First-principles data

r2SCAN gives tetragonal intermetallic MgTaCo2 (P4/mmm, no. 123) an interband ε2 (0.5 eV) of 9.2, an interband ε2 (0.75 eV) of 24, an interband ε2 (1 eV) of 25, an interband ε2 (1.25 eV) of 20, an interband ε2 (1.5 eV) of 16 and an interband ε2 (2 eV) of 22.
r2SCAN+U gives trigonal YAgNiF6 (yttrium silver nickel fluoride) (P-31c, no. 163) a mean Bader basin volume (Ag) of 20.5 Å³, a mean Bader basin volume (Y) of 12.8 Å³, a mean Bader basin volume (Ni) of 8.9 Å³ and a mean Bader basin volume (F) of 15.3 Å³.
r2SCAN predicts that rhombohedral CuIn2S3Cl (R-3m, no. 166) has a volume of 21.7 Å³ per atom.
r2SCAN predicts that La4IrAl (F-43m) has a volume of 29.5 Å³ per atom.
r2SCAN gives NbV2Pt8 (C2/m) a net moment of 0.00 μB per atom.
r2SCAN predicts that monoclinic Tl2Ba4O6(CO3) (Cm, no. 8) has an electron density of states mass of 0.67 m_e, an effective density of conduction states at 300 K of 1.4e+19 per cm³, a distance to the next conduction band of 0.98 eV, a hole mass of 3.0 m_e, a hole density of states mass of 3.3 m_e and an effective density of valence states at 300 K of 1.5e+20 per cm³.
r2SCAN predicts that SrPtZn (Pnma) has a wavelength (dip in reflectance) of 420 nm and a reflectance (dip in reflectance) of 44 %.
r2SCAN predicts that rhombohedral intermetallic SrMgAu4Sn2 (R-3m, no. 166) has a calculated band gap of 0.00 eV.
r2SCAN gives rhombohedral intermetallic Sc4Ir2PtZn (R-3m, no. 166) a mean Bader basin volume (Sc) of 10.1 Å³, a mean Bader basin volume (Ir) of 27.3 Å³, a mean Bader basin volume (Pt) of 24.7 Å³ and a mean Bader basin volume (Zn) of 17.9 Å³.
r2SCAN predicts that Sn2OF2 (P42/nmc) has a mean Bader basin volume (Sn) of 21.4 Å³, a mean Bader basin volume (O) of 14.2 Å³ and a mean Bader basin volume (F) of 14.7 Å³.
r2SCAN gives trigonal Yb3Co2H12 (ytterbium cobalt hydride) (P-3m1, no. 164) an interband ε2 (3 eV) of 1.8 and an interband ε2 (5 eV) of 7.0.
r2SCAN predicts that tetragonal intermetallic NbRu2Ir (P4/mmm, no. 123) has a states at Fermi level with spin-orbit coupling of 0.91 per eV per atom and a cohesive energy with spin-orbit coupling of 6.60 eV/atom.
r2SCAN predicts that orthorhombic intermetallic Hf2TaRh5 (Pbam, no. 55) has a mean Bader charge (Hf) of 1.75 e, a mean Bader charge (Ta) of 1.47 e and a mean Bader charge (Rh) of -0.99 e.
r2SCAN predicts that cubic CdO (cadmium oxide) (Pm-3n, no. 223) has a distance to the next valence band of 0.00 eV.
r2SCAN gives W2Fe3Pt4 (C2/m) a states at the Fermi level per eV per atom of its element (W 5d) of 0.39, a states at the Fermi level per eV per atom of its element (Fe 3d) of 0.51 and a states at the Fermi level per eV per atom of its element (Pt 5d) of 0.19.
r2SCAN+rVV10 predicts that monoclinic RbKGeS3 (C2/m, no. 12) has an energy above hull of 0.0 meV/atom, a cohesive energy of 3.63 eV/atom and a density of 2.84 g/cm³.
r2SCAN predicts that orthorhombic CaTi2N3 (calcium titanium nitride) (Immm, no. 71) has an electrons per atom (filled shells, Ti 3d) of 2.4, a band centre from the Fermi level (filled shells, Ti 3d) of -4.05 eV, an electrons per atom (filled shells, N 2p) of 4.3 and a band centre from the Fermi level (filled shells, N 2p) of -4.34 eV.
r2SCAN gives MgZnF4 (Pnc2) a bulk modulus of 106 GPa.
r2SCAN gives monoclinic intermetallic Ba5Au (Cm, no. 8) a calculated band gap with spin-orbit coupling of 0.00 eV.
r2SCAN gives triclinic intermetallic Pd3PtIn (P-1, no. 2) a states at Fermi level with spin-orbit coupling of 0.50 per eV per atom.
HSE06 gives rhombohedral MgCoFe4O8 (magnesium cobalt iron oxide) (R3m, no. 160) a sizes of the largest moments within atomic spheres (Fe) of 3.99 μB, a sizes of the largest moments within atomic spheres (Co) of 2.44 μB and a sizes of the largest moments within atomic spheres (O) of 0.29 μB.
r2SCAN shifted to the HSE06 gap gives monoclinic CsLiPuO3 (cesium lithium plutonium oxide) (P2_1/m, no. 11) a refractive index at 589 nm (at 32° from a) of 1.78, a refractive index at 589 nm (at 53° from c) of 2.02 and a refractive index at 589 nm (along b) of 2.06.
r2SCAN gives tetragonal MnPd7Sb2Te2 (I4/mmm, no. 139) an electrons per atom (filled shells, Sb 5p) of 3.2, a band centre from the Fermi level (filled shells, Sb 5p) of -3.35 eV, an electrons per atom (filled shells, Te 5s) of 1.8, a band centre from the Fermi level (filled shells, Te 5s) of -11.60 eV, an electrons per atom (filled shells, Te 5p) of 4.1 and a band centre from the Fermi level (filled shells, Te 5p) of -3.39 eV.
r2SCAN predicts that FePt6Ga (P4/mmm) has a states at Fermi level with spin-orbit coupling of 0.73 per eV per atom.